cadmium mercury zinc telluride (CdHg2ZnTe4) (R3m) by DFT-PBEsol -> shear modulus (Hill average) 15.47 GPa, Young's modulus (Hill average) 41.47 GPa, elastic constant C11 66.84 GPa, elastic constant C12 32.45 GPa, elastic constant C13 28.94 GPa, elastic constant C33 74.36 GPa
H4SnP2F2 (C2/m) by HSE06+D3(BJ) (remark: doubtful: the cell is unstable against strain in DFT) -> shear modulus (Hill average) 8.97 GPa, Young's modulus (Hill average) 23.53 GPa, Poisson's ratio (Hill average) 0.312
B4AlPSb4 (R3m) by PET-MAD-S 1.6 (machine-learned potential) -> shear modulus (Hill average) 54.50 GPa, Young's modulus (Hill average) 136.3 GPa, elastic constant C11 159.2 GPa, elastic constant C12 40.19 GPa, elastic constant C13 54.68 GPa, elastic constant C33 213.9 GPa
Sc6Bi3SbTe2 (C2) by PET-OMat-S (machine-learned potential) -> shear modulus (Hill average) 28.69 GPa, Young's modulus (Hill average) 73.83 GPa, highest zone-centre vibration of the computed cell 200.1 cm⁻¹, energy of mixing from Sc3Sb2Te and Sc3Bi2Te in the Immm structure -0.018 meV/atom, Poisson's ratio (Hill average) 0.287, longitudinal speed of sound in a polycrystal 3.801 km/s
CaB2S4 (Cccm) by SevenNet-0 (machine-learned potential) -> shear modulus (Hill average) 20.14 GPa, Young's modulus (Hill average) 51.86 GPa, Poisson's ratio (Hill average) 0.288, longitudinal speed of sound in a polycrystal 5.201 km/s, transverse speed of sound in a polycrystal 2.839 km/s, elastic Debye temperature 359.5 K
cesium mercury lead sulfide (Cs2HgPbS4) (C2) by DFT-PBEsol -> shear modulus (Hill average) 8.50 GPa, Young's modulus (Hill average) 22.56 GPa, Poisson's ratio (Hill average) 0.327, longitudinal speed of sound in a polycrystal 2.528 km/s, transverse speed of sound in a polycrystal 1.283 km/s
intermetallic Al5Ni (P4/mmm) by EAM (force field) -> shear modulus (Hill average) 31.05 GPa, Young's modulus (Hill average) 82.59 GPa, elastic constant C11 134.0 GPa, elastic constant C12 56.58 GPa, elastic constant C13 65.50 GPa, elastic constant C33 93.86 GPa
intermetallic ScCu4Al (F-43m) by SevenNet-0 (machine-learned potential) -> shear modulus (Hill average) 28.95 GPa, Young's modulus (Hill average) 79.90 GPa, elastic constant C11 135.2 GPa, elastic constant C12 98.91 GPa, elastic constant C44 39.60 GPa, Poisson's ratio (Hill average) 0.380
TlGeP (P3m1) by PET-MAD-S 1.6 (machine-learned potential) -> shear modulus (Hill average) 27.28 GPa, Young's modulus (Hill average) 70.53 GPa, elastic constant C11 93.76 GPa, elastic constant C12 38.03 GPa, elastic constant C13 31.77 GPa, elastic constant C33 121.6 GPa
Ti5Pd3 (P4/mmm) by PET-OMat-S (machine-learned potential) -> shear modulus (Hill average) 48.53 GPa, Young's modulus (Hill average) 130.2 GPa, elastic constant C11 197.1 GPa, elastic constant C12 87.16 GPa, elastic constant C13 124.3 GPa, elastic constant C33 164.3 GPa
NbMo2Ru (Ama2) by PET-OMAD-S (machine-learned potential) -> shear modulus (Hill average) 86.61 GPa, Young's modulus (Hill average) 231.8 GPa, Poisson's ratio (Hill average) 0.338, longitudinal speed of sound in a polycrystal 5.859 km/s, transverse speed of sound in a polycrystal 2.897 km/s, elastic Debye temperature 388.1 K
Cs2Au2Se3S (Amm2) by PET-OMat-S (machine-learned potential) -> shear modulus (Hill average) 8.09 GPa, Young's modulus (Hill average) 21.12 GPa, Poisson's ratio (Hill average) 0.305, longitudinal speed of sound in a polycrystal 2.235 km/s, transverse speed of sound in a polycrystal 1.183 km/s, elastic Debye temperature 122.3 K